crystal & system & theory & remark & equilibrium charge state with E$_{F}$ = E$_{VBM}$ of GaN [e] & q (E$_{F}$ at GaN CBM) [e] \\
\hline
near-interface O vacancy in Al$_{2}$O$_{3}$/GaN(0001) & depth 1.1 Å in the amorphous Al$_{2}$O$_{3}$ from interface 1 (Ga-polar (0001) GaN/a-Al$_{2}$O$_{3}$), site with 2 Al and 1 Ga neighbours & r²SCAN & one site in one model; shallow levels aren't counted; includes a wider rearrangement of the stack; a lower structure may be missing & 2 & 0.00 \\
an O vacancy near the interface of SiO2 on the polar faces of GaN & 1.8 Å into the amorphous SiO2 from interface 2, the N face, (000-1), of GaN against SiO2, at a site bonded to 1 Ga + 1 Si & r²SCAN & one site in one model; shallow levels aren't counted; the defect moves or rebonds away from this site & 2 & 0.00 \\